| formula | symmetry | theory | incompressibility [GPa] |
|---|---|---|---|
| Sc-Zr-W-Ru compound Sc2ZrWRu4 | R-3m | DFT-LDA | 222 |
| PbY2O5 | Pnma | r2SCAN meta-GGA | 145 |
| Nb3W2Si3C | P6_3/mcm | r2SCAN meta-GGA | 244 |
| LiNiVO4 | Imma | r2SCAN+U | 139 |